DFT (PBEsol) predicts that a (110)-oriented tetragonal Au4Mn3 surface (I4/mmm) (9.3-Å-thick slab) (remark: not the ground state) has a mean nearest-neighbour (NN) spacing of 2.671 Å, a height difference between the highest and lowest nuclei in the film of 7.297 Å and a minimum interatomic distance of 2.634 Å.